First-principles data

crystal; symmetry; theory; result
rhombohedral ZnCePO; R-3m, No. 166; r²SCAN; "electron density of states mass 9.1 m_e; effective density of conduction states at 300 K 6.9e+20 per cm³; distance to the next conduction band of its spin 0.00 eV; hole mass 29 m_e; hole density of states mass 18 m_e; effective density of valence states at 300 K 2e+21 per cm³"
KLiZrCl6; P-31c; r²SCAN+rVV10; "electron density of states mass 13 m_e; effective density of conduction states at 300 K 1.2e+21 per cm³; distance to the next conduction band 0.00 eV; hole mass 17 m_e; hole density of states mass 28 m_e; effective density of valence states at 300 K 3.7e+21 per cm³"
monoclinic LiGeVO5; P2_1/m, No. 11; r²SCAN; "electron density of states mass 9.0 m_e; effective density of conduction states at 300 K 6.7e+20 per cm³; distance to the next conduction band 0.00 eV; hole mass 2.3 m_e; hole density of states mass 2.9 m_e; effective density of valence states at 300 K 1.3e+20 per cm³"
ScPaTiO6; P-31c; r²SCAN; "electron density of states mass 5.9 m_e; effective density of conduction states at 300 K 3.6e+20 per cm³; distance to the next conduction band 0.05 eV; hole mass 2.2 m_e; hole density of states mass 3.3 m_e; effective density of valence states at 300 K 1.5e+20 per cm³"
trigonal Mn2TlCs3Br8; P-3m1, No. 164; r²SCAN+U+rVV10; "electron density of states mass 5.7 m_e; effective density of conduction states at 300 K 3.4e+20 per cm³; distance to the next conduction band of its spin 0.14 eV; hole mass 5.1 m_e; hole density of states mass 5.6 m_e; effective density of valence states at 300 K 3.3e+20 per cm³"
triclinic UIn2PbBr8; P-1, No. 2; r²SCAN+U; "electron density of states mass 9.3 m_e; effective density of conduction states at 300 K 7.2e+20 per cm³; distance to the next conduction band of its spin 0.10 eV; distance to the conduction bottom of the other spin 0.99 eV; hole mass 2.7 m_e; hole density of states mass 2.0 m_e"
monoclinic EuS2C2N2; C2/c, No. 15; r²SCAN; "electron density of states mass 4.9 m_e; effective density of conduction states at 300 K 2.7e+20 per cm³; distance to the next conduction band of its spin 0.02 eV; distance to the conduction bottom of the other spin 0.25 eV; hole density of states mass 18 m_e; effective density of valence states at 300 K 1.9e+21 per cm³"
monoclinic IrAgS2; P2_1/m, No. 11; r²SCAN; "electron density of states mass 1.1 m_e; effective density of conduction states at 300 K 2.8e+19 per cm³; distance to the next conduction band 0.55 eV; hole mass 0.78 m_e; hole density of states mass 3.3 m_e; effective density of valence states at 300 K 1.5e+20 per cm³"
monoclinic C4H10Cl2N6O4Zn; P2_1/c, No. 14; r²SCAN+rVV10; "electron density of states mass 5.7 m_e; effective density of conduction states at 300 K 3.5e+20 per cm³; distance to the next conduction band 0.00 eV; hole mass 4.0 m_e; hole density of states mass 3.7 m_e; effective density of valence states at 300 K 1.8e+20 per cm³"
rhombohedral InTlICl; R3m, No. 160; r²SCAN+rVV10; "electron density of states mass 1.3 m_e; effective density of conduction states at 300 K 3.9e+19 per cm³; distance to the next conduction band 1.65 eV; hole mass 0.33 m_e; hole density of states mass 0.35 m_e; effective density of valence states at 300 K 5.1e+18 per cm³"
tetragonal AmTl2P4O12; I-4, No. 82; r²SCAN; "electron density of states mass 1.4 m_e; effective density of conduction states at 300 K 4e+19 per cm³; distance to the next conduction band of its spin 0.72 eV; distance to the conduction bottom of the other spin 0.08 eV; hole density of states mass 11 m_e; effective density of valence states at 300 K 9.4e+20 per cm³"
monoclinic NiC2O4; P2_1/c, No. 14; r²SCAN+U; "electron density of states mass 3.2 m_e; effective density of conduction states at 300 K 1.4e+20 per cm³; distance to the next conduction band of its spin 0.00 eV; hole mass 5.6 m_e; hole density of states mass 8.0 m_e; effective density of valence states at 300 K 5.7e+20 per cm³"
Ca2MgIrO6; C2/m; r²SCAN; "electron density of states mass 2.1 m_e; effective density of conduction states at 300 K 7.8e+19 per cm³; distance to the next conduction band of its spin 0.36 eV; hole mass 2.4 m_e; hole density of states mass 2.3 m_e; effective density of valence states at 300 K 9e+19 per cm³"
RbNbOCl4; C2; r²SCAN+rVV10; "electron density of states mass 3.5 m_e; effective density of conduction states at 300 K 1.6e+20 per cm³; distance to the next conduction band 0.62 eV; hole mass 3.8 m_e; hole density of states mass 11 m_e; effective density of valence states at 300 K 9.3e+20 per cm³"
monoclinic Pu2TlKCl8; P2/m, No. 10; r²SCAN+rVV10; "electron density of states mass 7.7 m_e; effective density of conduction states at 300 K 5.3e+20 per cm³; distance to the next conduction band of its spin 0.00 eV; distance to the conduction bottom of the other spin 1.63 eV; hole mass 8.7 m_e; hole density of states mass 5.2 m_e"
monoclinic YNdRb2S4; P2/m, No. 10; r²SCAN+rVV10; "electron density of states mass 1.2 m_e; effective density of conduction states at 300 K 3.2e+19 per cm³; distance to the next conduction band 0.01 eV; hole mass 0.92 m_e; hole density of states mass 1.8 m_e; effective density of valence states at 300 K 5.8e+19 per cm³"
C16H22N2O4S; P1; r²SCAN+rVV10; "electron density of states mass 2.5 m_e; effective density of conduction states at 300 K 9.9e+19 per cm³; distance to the next conduction band 1.62 eV; hole mass 2.1 m_e; hole density of states mass 3.1 m_e; effective density of valence states at 300 K 1.4e+20 per cm³"
monoclinic C8H9NO6; Pc, No. 7; r²SCAN+rVV10; "electron density of states mass 5.1 m_e; effective density of conduction states at 300 K 2.9e+20 per cm³; distance to the next conduction band 0.00 eV; hole mass 3.0 m_e; hole density of states mass 3.1 m_e; effective density of valence states at 300 K 1.4e+20 per cm³"
C16H11N3; P-1; r²SCAN+rVV10; "electron density of states mass 7.1 m_e; effective density of conduction states at 300 K 4.7e+20 per cm³; distance to the next conduction band 0.00 eV; hole mass 12 m_e; hole density of states mass 9.4 m_e; effective density of valence states at 300 K 7.3e+20 per cm³"
cubic TbN; Fm-3m, No. 225; r²SCAN; "electron density of states mass 0.52 m_e; effective density of conduction states at 300 K 9.4e+18 per cm³; hole mass 0.46 m_e; hole density of states mass 1.2 m_e; effective density of valence states at 300 K 3.2e+19 per cm³; distance to the next valence band 0.00 eV"
tetragonal Cu2RaO4; I4_1/a, No. 88; r²SCAN; "electron density of states mass 22 m_e; effective density of conduction states at 300 K 2.5e+21 per cm³; distance to the next conduction band 0.00 eV; hole mass 5.5 m_e; hole density of states mass 17 m_e; effective density of valence states at 300 K 1.8e+21 per cm³"
hexagonal Ge2Sb2Te5; P-3m1; r²SCAN+rVV10; "electron density of states mass 0.92 m_e; effective density of conduction states at 300 K 2.2e+19 per cm³; distance to the next conduction band 0.00 eV; hole mass 0.087 m_e; hole density of states mass 0.12 m_e; effective density of valence states at 300 K 9.9e+17 per cm³"
monoclinic Ga2Na2TeSe3; C2, No. 5; r²SCAN+rVV10; "electron density of states mass 0.24 m_e; effective density of conduction states at 300 K 2.9e+18 per cm³; distance to the next conduction band 1.08 eV; hole mass 0.62 m_e; hole density of states mass 0.64 m_e; effective density of valence states at 300 K 1.3e+19 per cm³"
rhombohedral AlIn2ScO6; R3, No. 146; r²SCAN; "electron density of states mass 0.35 m_e; effective density of conduction states at 300 K 5.2e+18 per cm³; distance to the next conduction band 2.20 eV; hole mass 3.4 m_e; hole density of states mass 8.8 m_e; effective density of valence states at 300 K 6.6e+20 per cm³"
Ag2ZnSiO4; Pc; r²SCAN; "electron density of states mass 0.35 m_e; effective density of conduction states at 300 K 5.2e+18 per cm³; distance to the next conduction band 3.27 eV; hole mass 4.8 m_e; hole density of states mass 13 m_e; effective density of valence states at 300 K 1.1e+21 per cm³"
monoclinic Sr2GeTe2S2; P2_1/m, No. 11; r²SCAN+rVV10; "electron density of states mass 0.55 m_e; effective density of conduction states at 300 K 1e+19 per cm³; distance to the next conduction band 0.34 eV; hole mass 0.54 m_e; hole density of states mass 0.60 m_e; effective density of valence states at 300 K 1.2e+19 per cm³"
triclinic InHg2TlF8; P-1, No. 2; r²SCAN; "electron density of states mass 3.7 m_e; effective density of conduction states at 300 K 1.8e+20 per cm³; distance to the next conduction band 0.84 eV; hole mass 2.6 m_e; hole density of states mass 6.6 m_e; effective density of valence states at 300 K 4.3e+20 per cm³"
C18H17N3S2; P21; r²SCAN+rVV10; "electron density of states mass 6.9 m_e; effective density of conduction states at 300 K 4.5e+20 per cm³; distance to the next conduction band 0.00 eV; hole mass 11 m_e; hole density of states mass 7.1 m_e; effective density of valence states at 300 K 4.7e+20 per cm³"
monoclinic Ca2OBrF; C2/m, No. 12; r²SCAN; "electron density of states mass 0.45 m_e; effective density of conduction states at 300 K 7.7e+18 per cm³; distance to the next conduction band 1.56 eV; hole mass 8.9 m_e; hole density of states mass 15 m_e; effective density of valence states at 300 K 1.5e+21 per cm³"
cubic NpPa3Tl4O12; Im-3m, No. 229; r²SCAN; "electron density of states mass 12 m_e; effective density of conduction states at 300 K 1.1e+21 per cm³; distance to the next conduction band of its spin 0.17 eV; hole mass 35 m_e; hole density of states mass 13 m_e; effective density of valence states at 300 K 1.2e+21 per cm³"
orthorhombic PbRb4P2Se8; Ibam, No. 72; r²SCAN+rVV10; "electron density of states mass 2.2 m_e; effective density of conduction states at 300 K 8e+19 per cm³; distance to the next conduction band 0.01 eV; hole mass 4.0 m_e; hole density of states mass 4.5 m_e; effective density of valence states at 300 K 2.4e+20 per cm³"
CsTaH2Cl8; P-1; r²SCAN+rVV10; "electron density of states mass 4.8 m_e; effective density of conduction states at 300 K 2.6e+20 per cm³; distance to the next conduction band 0.09 eV; hole mass 5.6 m_e; hole density of states mass 6.9 m_e; effective density of valence states at 300 K 4.6e+20 per cm³"